Computed values

At the PBEsol level, Hf4NbN5 (R-3m) (on the lattice of Ti4NbN5) shows a DOS within ~0.2 eV of E_F of 0.282 states/eV per atom.

According to PBEsol, Ca₂HgH₆ (I4/mmm, No. 139) has a DOS within ~0.2 eV of E_F of 0.077 states/eV per atom.

According to r2SCAN, hafnium ditelluride (HfTe₂) (P3̄m1, No. 164) has a DOS within ~0.2 eV of E_F of 0.223 states/eV per atom and a ⟨v_F⟩ of 4.716 10⁵ m/s.

According to PBE, ScHf₂Nb (Pmm2, No. 25) ((001) in-plane biaxial strain of -2%) has a DOS within ~0.2 eV of E_F of 1.004 states/eV per atom, a ⟨v_F⟩ of 2.741 10⁵ m/s, a total energy per atom referenced to zero strain of 9.615 meV/atom and an average of the two in-plane principal stresses (tension taken as positive) of -3.616 GPa.

According to revTPSS, TlFeO₃ (R3̄c, No. 167) ((101̄0) in-plane biaxial strain of -2%) has a DOS within ~0.2 eV of E_F of 0.438 states/eV per atom, a spin polarization near the Fermi level of -44.89 % and a largest local magnetic moment (spin contribution) of 2.795 Bohr magnetons.

According to LDA, TiMo₃ (Cmmm, No. 65) (in the unit cell of WMo₃) has a DOS within ~0.2 eV of E_F of 0.864 states/eV per atom and a ⟨v_F⟩ of 4.597 10⁵ m/s.

At the PBEsol level, a two-dimensional structure of HfTaSe₄ (uniaxial strain of -1% in the sheet plane, transverse to the shortest primitive vector) shows a DOS within ~0.2 eV of E_F of 0.370 states/eV per atom.

According to LDA, ScB3N4 (Pmm2) has a DOS within ~0.2 eV of E_F of 0.108 states/eV per atom.

According to PBE, Ba2TiRuO6 (P4/mmm) has a DOS within ~0.2 eV of E_F of 0.396 states/eV per atom, a spin polarization near the Fermi level of 17.96 % and a largest local magnetic moment (spin contribution) of 0.474 Bohr magnetons.

According to PBEsol, TiMoSi₂ (P2₁/m, No. 11) (uniaxial [001] strain of -1.2%) has a DOS within ~0.2 eV of E_F of 0.499 states/eV per atom, a total energy per atom referenced to zero strain of 1.191 meV/atom and a σ (uniaxial, tension positive) of -2.363 GPa.

According to r2SCAN+SOC, β′-AuZn (pressurized to 5 GPa) has a DOS within ~0.2 eV of E_F of 0.221 states/eV per atom and a ⟨v_F⟩ of 14.98 10⁵ m/s.

According to LDA, SrZrC₂I₂ (Cm, No. 8) ((001) in-plane biaxial strain of +1.6%) has a DOS within ~0.2 eV of E_F of 0.340 states/eV per atom, a total energy per atom referenced to zero strain of 3.166 meV/atom and an average of the two in-plane principal stresses (tension taken as positive) of 1.427 GPa.

At the LDA level, CuCd4As3 (P-6m2) (at 1.5 GPa) shows a DOS within ~0.2 eV of E_F of 0.337 states/eV per atom.

According to PW91, Ta₂NbC₂Si (I4mm, No. 107) has a DOS within ~0.2 eV of E_F of 0.283 states/eV per atom.

At the r2SCAN level, HfRuN₂ (P6̄m2, No. 187) (in the unit cell of HfZrN₂) shows a DOS within ~0.2 eV of E_F of 0.709 states/eV per atom.

At the LDA level, TaW₃Mo₃ (Cm, No. 8) ((001) in-plane biaxial strain of -0.5%) shows a DOS within ~0.2 eV of E_F of 0.465 states/eV per atom.

At the PBEsol level, CoPdNiSi₆ (Imm2, No. 44) (uniaxial [010] strain of +1.6%) shows a DOS within ~0.2 eV of E_F of 0.183 states/eV per atom, a total energy per atom referenced to zero strain of 1.027 meV/atom and a σ (uniaxial, tension positive) of 1.539 GPa.

At the PBE level, Ti₂Mo₂C₃ (R3m, No. 160) ((0001) in-plane biaxial strain of -1%) shows a DOS within ~0.2 eV of E_F of 0.517 states/eV per atom, a total energy per atom referenced to zero strain of 3.685 meV/atom and an average of the two in-plane principal stresses (tension taken as positive) of -5.387 GPa.

According to r2SCAN, Cu₃SbTe₄ (R3m, No. 160) (pressurized to 1.5 GPa) has a DOS within ~0.2 eV of E_F of 0.512 states/eV per atom.

According to LDA, a two-dimensional structure of PtSeTe (ε_biax = -0.5% in plane) has a DOS within ~0.2 eV of E_F of 0.307 states/eV per atom.

At the r2SCAN+rVV10 level, 1T-iridium ditelluride shows a DOS within ~0.2 eV of E_F of 0.577 states/eV per atom and a ⟨v_F⟩ of 5.572 10⁵ m/s.

At the PBEsol level, Hf₂ZrTiN₄ (P2/m, No. 10) (ε_biax = +2% in the (100) plane, all other strains zero) shows a DOS within ~0.2 eV of E_F of 0.369 states/eV per atom and an average of the two in-plane principal stresses (tension taken as positive) of 11.94 GPa.

According to PBEsol, Zn₄ZrSb₂As₂ (P4/mmm, No. 123) ((001) in-plane biaxial strain of +1.5%) has a DOS within ~0.2 eV of E_F of 0.296 states/eV per atom and an average of the two in-plane principal stresses (tension taken as positive) of 1.805 GPa.

According to PBEsol+SOC, BaAu₅ (P6/mmm, No. 191) (remark: doubtful: the k-mesh, or the interpolation on it, may be too coarse) has a DOS within ~0.2 eV of E_F of 0.462 states/eV per atom.